r2SCAN+rVV10 predicts that BF₃ on clean Ni(111) (molecularly adsorbed at 1.20 per nm²) has a nearest nonbonded approach of adsorbate F to surface Ni of 3.00 angstrom and a maximum change in B–F bond length upon adsorption of 0.005 angstrom.